With r2SCAN, we obtain for orthorhombic Nb6Mo5Cr (Immm, no. 71) a cell volume per atom of 16.6 Å^3/atom.

Calculations on BOS (Pm) with r²SCAN+rVV10 yield a cell volume per atom of 13.9 Å^3/atom.